crystal; symmetry; system; functional; volume per atom [Å³ per atom]
Zr2ZnIn; Pmmm; -; r2SCAN meta-GGA; 20.2
ordered Cs1.5Rb0.5Te; P-4m2; (001) plane strained biaxially by +0.75%; r2SCAN meta-GGA; 58.6